First-principles data

Formula	Symmetry	System	Theory	Strain normal to the (0001) plane [%]
CaBi	P6₃/mmc	+0.8% equibiaxial strain in (0001)	r2SCAN	-0.203
NaLuS₂	R3̄m	+1.5% equibiaxial strain in (0001)	r2SCAN	-0.948
BaZnGe	P6₃/mmc	+0.8% equibiaxial strain in (0001)	r2SCAN	-0.583
GeSn₆C	P3m1	-1.2% equibiaxial strain in (0001)	r2SCAN	0.592
ScGaAlN₃	P3m1	-0.75% equibiaxial strain in (0001)	r2SCAN	0.257
ScInAlN₃	P3m1	+2% equibiaxial strain in (0001)	r2SCAN	-0.825
KNa₂BiBr₆	R3	-0.8% equibiaxial strain in (0001)	HSE06	0.817
BaIrNiCu	R3m	-0.8% biaxial strain in the (0001) plane	r2SCAN	0.309